According to r2SCAN+U, ZnFe2O4 (P3m1, trigonal) has a hole mass (in the ab plane) of 4.2 m_e. At the r2SCAN+rVV10 level, NaBaSbS3 (P2_1/c, monoclinic) shows a hole mass (at 7° from a) of 0.71 m_e, a hole mass (along b) of 1.8 m_e and a hole mass (at 7° from the normal to the ab plane) of 3.1 m_e. At the r2SCAN meta-GGA level, CaAg(SeO3)2 (C2/c) shows a hole mass (along c) of 2.9 m_e. According to r2SCAN+rVV10, Li2C2O2N8·4H2O (P-1, triclinic) has a hole mass (at 13° from a) of 3.1 m_e, a hole mass (at 18° from [110]) of 4.9 m_e and a hole mass (at 13° from the normal to the ab plane) of 17 m_e. According to r2SCAN meta-GGA, CsTl2AlF6 (R-3m, rhombohedral) has a hole mass (in the ab plane) of 1.3 m_e. According to r2SCAN+rVV10, C14H14BrNO2 (Cc) has a hole mass (along b) of 20 m_e and a hole mass (at 15° from a) of 20 m_e. According to r2SCAN+rVV10, CuHgSCl (Pmma) has a hole mass (along b) of 0.41 m_e, a hole mass (along a) of 4.9 m_e and a hole mass (along c) of 16 m_e. At the r2SCAN+U level, olivine LiFeAsO4 (Pnma) shows a hole mass (along a) of 9.4 m_e. According to r2SCAN+rVV10, PbBi6PtI12 (R-3, rhombohedral) has a hole mass (in the ab plane) of 0.44 m_e and a hole mass (along c) of 1.9 m_e. According to r2SCAN meta-GGA, Pb(SH)2 (Pm, monoclinic) has a hole mass (at 5° from a) of 0.32 m_e, a hole mass (along b) of 0.44 m_e and a hole mass (at 5° from the normal to the ab plane) of 1.2 m_e. At the r2SCAN meta-GGA level, KCu2Mg2V3O12 (C2/c, monoclinic) shows a hole mass (along c) of 2.4 m_e. At the r2SCAN+rVV10 level, Rb2Se (Pnma, orthorhombic) shows a hole mass (along b) of 1.5 m_e, a hole mass (along c) of 5.2 m_e and a hole mass (along a) of 7.7 m_e.